Simulation summary

r2SCAN gives Bi6NbO12 [R-3] an atomic volume of 15 Å³/atom. PBEsol predicts that orthorhombic PdAg2S [Cmcm, #63] has an atomic volume of 17 Å³/atom.